First-principles data

Crystal & Space group & Case & Functional & Remark & Result \\
\hline
rhombohedral FeLa & R-3m, rhombohedral & - & MACE-MPA-0 (machine-learned potential) & - & volume 25.9 Å³ per atom \\
monoclinic Bi2Sn2Au3 & C2/m, monoclinic & As_Bi defect, As doping level: 25% & HSE06 & - & density of states within about 0.4 eV of the Fermi level 0.358 states/eV per atom \\
rhombohedral VTi4C2N3 & R3m, rhombohedral & Sn_Ti defect (site 1 of 4), sublattice concentration 1/16 & r2SCAN & - & substitution energy 6.92 eV \\
Ba2Zn & I4/mmm & (110) surface, 14.3 Å film & r2SCAN & - & work function 2.45 eV \\
monoclinic TlHCl2 & P21/m, monoclinic & In_Tl defect, sublattice concentration 1/8 & r2SCAN+rVV10 & - & substitution energy 0.52 eV \\
Sr7H12Br2 & P-6 & neutral Br vacancy (23-fold site), 63-atom cell, from the pure elements & r2SCAN+D3(BJ)-ATM & doubtful: a label or description may not fit the structure that was computed & formation energy 4.56 eV \\
alpha-UO3 & P-3m1 & (10-10) surface, 16.3 Å film & r2SCAN & - & ionization energy 7.65 eV \\
triclinic Al5Ti2 & P-1, triclinic & v_Al[0] defect (site 1 of 3), in the aluminum-rich limit, using a cell of 28 atoms & rev-vdW-DF2 & doubtful: it includes the strain energy of another functional's geometry & formation energy 1.61 eV \\